1. ordered SrMg0.5Hg1.5 (Cm): MACE-MPA-0 (machine-learned potential) mean atomic volume 29.7 A^3/atom
2. Fe3C2 (Cmcm): r2SCAN (remark: doubtful) E_f 0.30 eV atom⁻¹
3. carbon dioxide (CO2) (Cmce): HSE06 calculated min. direct gap 9.049 eV, reciprocal of the direction-averaged inverse hole effective mass 2.557 m_0
4. La2Ir3PdSi4 (P-4m2): PBEsol+DMFT long-time d-shell moment in the paramagnet (maximum over sites) 0.030 μB, maximum short-time (τ = 0) d-shell moment 0.765 μB, QP mass enhancement 1.003
5. hexagonal Mn3Ge (P63/mmc), +1.5% uniaxial strain along [0001]: LAK net spin moment 2.71 μB per atom [expt.: unstrained Mn3Ge (D0_22, I4/mmm): saturation moment per atom = 0.23 μB (298 K, composition Mn3.4Ge)]
6. chalcopyrite copper aluminum selenide (I-42d), (100) biaxial strain, ε∥ = +3%, ε⊥ = 0: PBEsol average electron effective mass 0.09 m_0
7. Ag3AuCd2O8 (P-1): PBEsol reciprocal of the direction-averaged inverse hole effective mass 3.073 m_0
8. Al5N3PAs (R3m), at a pressure of 15 GPa: mBEEF electronic density of states near the Fermi level (within about 0.2 eV) 0.121 states/eV per atom
9. Ta3Al (P4/mmm), on the lattice of V3Al: HSE06 electronic density of states near the Fermi level (within about 0.2 eV) 0.352 states/eV per atom, average band velocity magnitude at EF 7.083 10⁵ m/s
10. columbium (Nb) (Im-3m), under +5.4% shear between [110] and [001]: PBEsol+DMFT long-time d-shell moment in the paramagnet (maximum over sites) 0.148 μB, maximum short-time (τ = 0) d-shell moment 1.744 μB, QP mass enhancement 1.122
11. CrFBr2 (Immm), on the lattice of CrFCl2: rev-vdW-DF2 net spin moment 0.75 μB per atom
12. LaBiAl2O6 (P4/mmm): r2SCAN calculated min. direct gap 3.753 eV
13. Mg2Zn3S2Se3 (Imm2): TASK calculated band gap 3.74 eV
14. Mg3Y2Co2 (Cmmm), under +2.4% shear between [100] and [010]: LDA electronic density of states near the Fermi level (within about 0.2 eV) 0.812 states/eV per atom
15. RbRhS2 (R3m): PBEsol (remark: without LO-TO splitting) maximum zone-center phonon frequency (no LO-TO splitting) 325 1/cm
16. Mg5FeNi2O8 (P4/mmm): MACE-MPA-0 (machine-learned potential) (remark: not the ground state) GH 83.86 GPa, E_Hill 208.8 GPa, elastic constant C11 224.9 GPa, elastic constant C12 97.94 GPa, elastic constant C13 90.75 GPa, elastic constant C33 219.4 GPa
17. krypton (Kr) (P6_3/mmc): r2SCAN+D3(BJ) mean atomic volume 46.3 A^3/atom
18. Pb3HgTe4 (P4/mmm): GFN1-xTB (tight binding) compression modulus 88 GPa
19. Sr2Ag2SeTeF2 (Cm): OFR2 (remark: doubtful: it includes the strain energy of another functional's geometry) E_f -2.03 eV atom⁻¹
20. tetragonal CHN, at a pressure of 2 GPa: HISS calculated min. direct gap 8.937 eV
21. MgCdCoAs2O8 (P1), +0.8% biaxial strain in the (001) plane: PBEsol distance from magnesium to the furthest atom in its first coordination sphere 2.147 angstrom, strain along the (001) plane normal -0.449 %
22. CaTeF6 (C2/m): PBEsol median energy of optical transitions 8.549 eV
23. TiWRu3Co3 (P-4m2), (100) biaxial strain, ε∥ = +2%, ε⊥ = 0: MACE-MPA-0 (machine-learned potential) strain energy Es 17.39 meV atom⁻¹, average in-plane normal stress (+ tensile, − compressive) 10.20 GPa
24. CoPdNi4 (Pm): EAM (force field) mean atomic volume 11.7 A^3/atom